Simulation summary

1. bromellite (BeO), bismuth dopant on a beryllium site: DFT (r2SCAN) minimum Bi–O interatomic distance in charge state 0 2.13 angstrom, distance of the Bi atom from the lattice site, charge 0 0.16 angstrom, minimum Bi–O interatomic distance in charge state -1 2.16 angstrom, distance of the Bi atom from the lattice site, charge -1 0.24 angstrom, minimum Bi–O interatomic distance in charge state -2 2.16 angstrom, distance of the Bi atom from the lattice site, charge -2 0.29 angstrom
2. Dy2O3 (dysprosium oxide) (space group Ia-3, cubic), bismuth dopant on a dysprosium site, substitutional site 8a, coordination number 6 with O ligands, mean bond length at the site 2.28 Å: DD-RSH-CAM minimum Bi–O interatomic distance in charge state +2 2.09 angstrom, distance of the Bi atom from the lattice site, charge +2 0.00 angstrom, minimum Bi–O interatomic distance in charge state 0 2.33 angstrom, distance of the Bi atom from the lattice site, charge 0 0.00 angstrom, minimum Bi–O interatomic distance in charge state -2 2.30 angstrom, distance of the Bi atom from the lattice site, charge -2 0.74 angstrom